Simulation summary

1. LaScSb2O6 (space group R3m): SevenNet-0+D3(BJ) (machine-learned potential) (remark: without LO-TO splitting) highest optical phonon frequency at Γ 709 cm⁻¹